First-principles data

| Crystal | Space group | System | Theory | Remark | Result |
|---|---|---|---|---|---|
| monoclinic ordered Ta1.25Nb0.75C | Cm, #8 | - | TPSS | doubtful: it includes the strain energy of another functional's geometry | formation energy -0.64 eV per atom |
| paramelaconite (Cu4O3) | - | In_Cu defect (4-fold site), 1 out of 16 | HISS | - | net spin moment of the cell 6 μB; largest spin moment on one atom 0.751 μB |
| tetragonal InIr4Sc5 | P4/mmm, #123 | - | DFT (PBEsol) | - | formation energy -0.91 eV per atom |
| tetragonal BiAu2Y2 (101) | P4/mbm, #127 | 10.3 Å slab | r2SCAN meta-GGA | - | calculated band gap 0.00 eV |
| CdI2 | - | V_Cd^{0} defect in a sheet, iodine-rich, 36 atoms/cell | HSE06 hybrid DFT | doubtful: it includes the strain energy of another functional's geometry | formation energy 2.14 eV |
| trigonal ordered Ge1.5Si3.5C | P3m1, #156 | V_Si^{0} defect (site 7 of 7), supercell of 48 atoms | r2SCAN meta-GGA | - | density of states within about 0.4 eV of the Fermi level 0.145 states/eV per atom |
| monoclinic Mo8Ta3 (100) | C2/m, #12 | 11.3 Å slab | DFT (PBEsol) | - | density of states within about 0.2 eV of the Fermi level 0.809 states/eV per atom |
| rhombohedral AlIn6P7 | R3m, #160 | - | PBEsol+D3(BJ) | doubtful: it includes the strain energy of another functional's geometry | formation energy -0.17 eV per atom |
| ZnSnS2 | - | Cu_Zn defect in a sheet, 1 out of 8 | AM05 | - | substitution energy 1.48 eV |
| rhombohedral Nb2ZrN3 | R32, #155 | C_N defect, C doping level: 16.7% | MS2 | - | density of states within about 0.4 eV of the Fermi level 0.367 states/eV per atom |
| La4Bi2AsN2 | C2/m | (010) surface, 4.2 Å film | HSE06 hybrid DFT | - | calculated band gap 0.00 eV |
| orthorhombic Bi3Sn2Au6Sb | Amm2, #38 | - | r2SCAN meta-GGA | - | density of states within about 0.4 eV of the Fermi level 0.416 states/eV per atom; shear modulus (Hill average) 17.46 GPa; Young's modulus (Hill average) 48.74 GPa; energy of mixing from Au3SnSb2 and Au3SnBi2 in the I4/mmm structure 2.919 meV/atom; Poisson's ratio (Hill average) 0.396; longitudinal speed of sound in a polycrystal 2.873 km/s |
| tetragonal Ti2Zr3Mg | P4/mmm, #123 | - | OFR2 | - | calculated band gap 0.00 eV |
| spinel VMg2O4 | - | Li_V defect, Li doping level: 25% | OFR2 | - | density of states within about 0.4 eV of the Fermi level 0.116 states/eV per atom; net spin moment of the cell 0.001 μB; largest spin moment on one atom 0.000 μB |
| HgBi2 | P-3m1 | (11-20) surface, 9.0 Å film | PET-MAD-S 1.6 (machine-learned potential) | - | surface energy 0.32 J/m² |
| CuO | Fm-3m | - | PBEsol+D3 | - | density of states within about 0.4 eV of the Fermi level 0.725 states/eV per atom |
| WTi3C4 | I4/mmm | (100) surface, 6.4 Å film | HSE06 hybrid DFT | - | density of states within about 0.2 eV of the Fermi level 0.182 states/eV per atom |
| Pd5In2Ge | Pbam | (100) surface, 5.6 Å film | r2SCAN+SOC | - | density of states within about 0.2 eV of the Fermi level 0.411 states/eV per atom |
| orthorhombic La2CoO4 | Cmce | P substituting for O (6-fold site), 1 in 16 | HSE03 | - | largest spin moment on one atom 2.606 μB |
| orthorhombic Al4Cu2AsPSe4 | C222, #21 | - | vdW-DF-C09 | - | formation energy -0.55 eV per atom |
| monoclinic Pt3SSe3Te2 (010) | Cm, #8 | 7.8 Å slab | SG4 | - | work function 4.95 eV |
| orthorhombic NbAgCs2Se4 | Fddd, #70 | Sn_Nb defect, 1 out of 4 | DFT (PBEsol) | - | net spin moment of the cell 1 μB; largest spin moment on one atom 0.090 μB |
| tetragonal SnCd2GeP4 | I-4, #82 | - | DFT (PBEsol) | - | calculated smallest direct gap 0.607 eV |
| tetragonal Pt3MnLa2As4 | P-4m2, #115 | V_Pt^{0} defect (4-fold site), supercell of 30 atoms | r2SCAN meta-GGA | not the ground state | density of states within about 0.4 eV of the Fermi level 0.368 states/eV per atom; spin polarisation near the Fermi level -15.70 %; net spin moment of the cell 12.39 μB; largest spin moment on one atom 3.870 μB |